Computed values

r²SCAN predicts that InGa5Sn (P4/mmm) has a formation energy of 0.17 eV per atom.
r²SCAN predicts that InLa$_{3}$ (P6$_{3}$/mmc, #194) has a formation energy of -0.39 eV per atom.
r²SCAN predicts that ZrPa$_{3}$La$_{4}$N$_{8}$ (R-3m, #166) has a formation energy of -1.76 eV per atom.
r²SCAN predicts that WV (Imma, #74) has a formation energy of -0.08 eV per atom.
r2SCAN+rVV10 predicts that InBa$_{11}$As$_{9}$ (Iba2, #45) has a formation energy of -1.33 eV per atom.
r2SCAN+U predicts that PuCd$_{2}$NaO$_{6}$ (R3, #146) has a formation energy of -1.85 eV per atom.
r²SCAN gives Pt$_{9}$Ti$_{2}$Sb (P4/mmm, #123) a formation energy of -0.66 eV per atom.
r²SCAN predicts that ordered Sr$_{0.5}$Ca$_{0.5}$In$_{0.5}$Ga$_{0.5}$ (F-43m, #216) has a formation energy of -0.47 eV per atom.
r²SCAN predicts that Ru$_{2}$ZrSi$_{2}$ (I4/mmm, #139) has a formation energy of -0.84 eV per atom.
r2SCAN+rVV10 predicts that CdSrBaAs$_{2}$ (Cmc2$_{1}$, #36) has a formation energy of -1.18 eV per atom.
r²SCAN predicts that Zr3Pd4Bi2Sb2 (I-42m) has a formation energy of -0.72 eV per atom.
r²SCAN gives Zn$_{2}$PdCa (Cmcm, #63) a formation energy of -0.51 eV per atom.
r²SCAN gives Cu$_{2}$MgY$_{2}$ (Cmmm, #65) a formation energy of -0.23 eV per atom.
r2SCAN+rVV10 gives CeTeSe (Immm) a formation energy of -1.75 eV per atom.
r2SCAN+rVV10 predicts that BiBa$_{4}$P$_{2}$ (I-42d, #122) has a formation energy of -1.16 eV per atom.
r²SCAN gives ordered NbW$_{1.5}$Mo$_{1.5}$ (Immm, #71) a formation energy of -0.07 eV per atom.